First-principles data

monoclinic HfO2 (P21/c), interstitial W, charge -3, spin 1/2, about C1 symmetry
functional: HSE
remark: this charge is never the stable one
summed spin population Σρ(Hf): 0.22 electrons
summed spin population Σρ(O): 0.33 electrons
summed spin population Σρ(W): 0.45 electrons